1. MgTiO2 (space group R-3m, #166): DFT-HSE06 atomic volume 9.7 Å³/atom
2. Gd8Si4O19 (space group P2_1, #4): DFT-r2SCAN atomic volume 13.2 Å³/atom